[r²SCAN] Al3 Mo1 Sc2 in R-3m, (02-21) slab: electron work function = 3.70 eV
[GGA-PBEsol] Y5Se2S5 in C2/m: modulus of rigidity = 39 GPa, modulus of elasticity = 101 GPa